First-principles data

At the r²SCAN+rVV10 level, Pa3 Rb3 S8 Ti1 [R-3m, No. 166] shows a ΔEf of -1.7 eV atom⁻¹.
At the r2SCAN level, Li1 N2 Na1 O6 [C2/c, No. 15] shows a ΔEf of -1.0 eV atom⁻¹.